Compound; Symmetry; Functional; Result
BaNbMn4O8 (barium niobium manganese oxide); P4/m, tetragonal; PBE+U; volume 13 Å³/atom
ScMn6P4 (scandium manganese phosphide); P-6m2, hexagonal; PBE; largest spin moment on one atom 1.980 μB